Calculated properties

We ran MACE-MPA-0 (machine-learned potential) on IGZO (R3m) and found that its energy relative to the Imma (form 1) structure is -24.09 meV/atom.